Calculated properties

We ran r2SCAN on CN$_2$Nb$_3$ [P2$_1$, #4] and found that its average DOS within approximately ±0.4 eV of the Fermi level is 0.336 states/eV per atom. When a neutral In vacancy (site 6 of 6) in In6P3As2Sb [P1] (36-atom cell, from the pure elements) is calculated with WC (remark: doubtful: it includes the strain energy of another functional's geometry), the E$_{form}$ is 2.43 eV. We ran r2SCAN on a (11$\bar{2}$0)-oriented surface of AlInNSb [P3m1, #156] (t$_{film}$ = 5.8 Å) (remark: doubtful: the gap is so narrow that the bands may be crossed or inverted) and found that its calculated smallest valence-to-conduction band gap at the same k-point is 0.466 eV. When In$_4$S$_3$Sc$_2$Te$_5$ [Pm, #6] is calculated with GAM, the average DOS within approximately ±0.4 eV of the Fermi level is 0.339 states/eV per atom. When a (100)-oriented surface of AgO$_6$V$_2$ [P$\bar{1}$, #2] (t$_{film}$ = 10.4 Å) is calculated with TASK (remark: doubtful), the magnetic moment per atom is 0.11 μB/atom. We ran PET-OMAD-S+D3(BJ) (machine-learned potential) on NaAg2Cl3 [I4/mmm] (remark: without LO-TO splitting) and found that its highest phonon wavenumber at q = 0 (without LO–TO splitting) is 221 cm⁻¹. When a Si-for-Rh substitution (Si$_{\mathrm{Rh}}$) in RhSn$_2$ [I4/mcm, #140] (1/8 substitution) is calculated with r2SCAN (remark: doubtful), the ΔE$_{sub}$ is 2.57 eV. When Rb$_2$S$_4$SrZn$_2$ [C2/m, #12] is calculated with GW (G0W0 from HSE06), the calculated E$_g$ is 4.02 eV. When a neutral vacant P site (Va$_{\mathrm{P}}$) (site 2 of 4) in Al$_6$AsP$_4$Sb [Pm, #6] (48-site supercell, all Δμ = 0 relative to the elemental phases) is calculated with MACE-MPA-0 (machine-learned potential), the E$_{form}$ is 3.51 eV. When a neutral vacant S site (Va$_{\mathrm{S}}$) (site 3 of 5) in a sheet of PtS$_5$SeSn$_2$ (27 atoms/cell) is calculated with HSE06, the distance between the outermost atomic planes is 3.179 angstrom, the average nearest-neighbor outward relaxation at the defect site is 0.083 angstrom and the largest atomic shift in the host crystal is 0.540 angstrom. When a neutral Ar interstitial in CsNa2Bi [R-3m] (32-atom cell) is calculated with PBEsol, the calculated HOMO-LUMO gap is 0.000 eV. We ran HSE06+D3 on FeC6Sn2N6 [P-3] and found that its m$_e$* is 1.71 m0.